At the GFN1-xTB (tight binding) level, bcc Sn shows a total energy with respect to the diamond structure of -1118 meV/atom.

At the PET-OMat-S (machine-learned potential) level, hexagonal diamond Si shows a total energy with respect to the diamond structure of 7.44 meV/atom.